Calculated properties

InPt₂SrSb [P2₁/m, no. 11], (010) surface, 4.5 Å film by TM (remark: doubtful: it includes the strain energy of another functional's geometry) → surface energy 0.90 J/m2
NiCo₂Fe₂ [R3m, no. 160], (112̄0) surface, 3.7 Å film by EAM (force field) → surface energy 2.05 J/m2